DFT results

| Compound | Symmetry | System | experimental value | Method | Result |
|---|---|---|---|---|---|
| Ni3PdSi4 | Pmm2 | - | - | r2SCAN | V/N 12.1 Å³/atom |
| Ba1 S2 Sn1 | Pmc21 | - | Ba1 S2 Sn1 (monoclinic, P21/c): density = 4.6298 g/cm³ (from X-ray cell) | r2SCAN+rVV10 | convex hull distance ΔE_hull 9 meV/atom; cohesive energy E_c 4.48 eV per atom; mass density 4.77 g/cm^3; formation energy with SOC -1.517 eV per atom |
| Ca1 La2 Zn1 | P4/mmm | - | - | r2SCAN | V/N 34.0 Å³/atom |
| Mg1 Y1 Zn17 | R3m | - | - | r2SCAN | unscreened intraband plasma energy 4.26 eV; smallest eigenvalue of the unscreened plasma frequency tensor 4.16 eV; position of the lowest plasmon resonance 12.31 eV; quasi-static Q_LSPR (−ε_1/ε_2) at 633 nm 0.22; solar-weighted absorptance of an optically thick sample 27 %; VLT (10 nm film) 10 % |
| C22H32N6O6 | P-1 | - | - | r2SCAN+rVV10 shifted to the HSE06 gap | refractive index n for 589 nm light polarised at 39° to the c axis 1.53; 589 nm refractive index along an indicatrix axis inclined at 27° to b 1.79; refractive index at 589 nm in a direction 44° from the a axis 1.85 |
| bismuth telluride (Bi2Te3) | C2/m | - | - | r2SCAN+rVV10 shifted to the HSE06 gap | calculated E_onset − E_g 0.28 eV; direct-transition absorption onset at α = 10 × 10⁴ cm⁻¹ 1.50 eV; α_dir(589 nm) 67 per μm; maximum theoretical PV efficiency for a 0.5-micrometer-thick absorber (direct absorption only) 23.5 % |
| CaF2 | P42/mnm | - | CaF2 (Fm-3m): cohesive energy = 1548 kJ/mol (enthalpy of atomization); CaF2 (fluorite, Fm-3m): density = 3.2 g/cm³ | r2SCAN | convex hull distance ΔE_hull 83 meV/atom; cohesive energy E_c 5.44 eV per atom; mass density 2.73 g/cm^3 |
| Ba1 Bi1 In1 | P3m1 | - | - | r2SCAN+rVV10 | shear modulus G 15.7 GPa; Young's modulus of elasticity 40.5 GPa; ν 0.29; mass density 6.87 g/cm^3; B 31.3 GPa; universal elastic anisotropy (A_U) 4.1 |
| Ir1 Nb6 Pt1 | Pm-3 | - | - | r2SCAN | Nb 4d PDOS per atom integrated over occupied states 4.2; niobium 4d band centre (filled states only, Fermi level at zero) -2.43 eV; Ir 5d PDOS per atom integrated over occupied states 7.7; iridium 5d band centre (filled states only, Fermi level at zero) -3.61 eV; Pt 5d PDOS per atom integrated over occupied states 8.7; platinum 5d band centre (filled states only, Fermi level at zero) -4.46 eV |
| O8 S2 Sb1 Tl1 | P-3 | - | - | r2SCAN with spin–orbit coupling | VB spin splitting 0.00 meV; valence-band spin-splitting constant 0.00 eV Å; conduction band spin-splitting energy 0.00 meV; CB spin-splitting coefficient α 0.00 eV Å |
| V2NiPt3 | Cmmm | - | - | r2SCAN | (ρλ)_max (worst transport axis) 17.6 ×10⁻¹⁶ Ω m² |
| Al1 B14 Na1 | Imma | - | - | r2SCAN shifted to the HSE06 gap | refractive index along the a axis at 589 nm 2.97; refractive index at 589 nm for light polarized along b 2.98; refractive index along the c axis at 589 nm 2.92 |
| Ca2Fe2N3 | C2/m | - | - | r2SCAN | energy separation to the next valence band of the same spin 0.56 eV |
| Ir1 O3 Sr1 | R-3c | - | - | r2SCAN | absorptive part of the interband relative permittivity at 3 eV 5.1; absorptive part of the interband relative permittivity at 5 eV 2.7 |
| Au2 Pd3 Sn2 | R-3m | - | - | r2SCAN | density of states at the Fermi energy 0.39 per eV per atom |
| Pb1 Sn1 Te2 | R-3m | Sn-119 Moessbauer spectrometry | - | r2SCAN+rVV10 | tin isomer shift referenced to SnO2 or CaSnO3 3.58 mm/s; quadrupole splitting ΔE_Q of Sn -0.03 mm/s; principal EFG component V_zz at the Sn site 0.34 ×10²¹ V/m²; EFG asymmetry (Sn) 0.00 |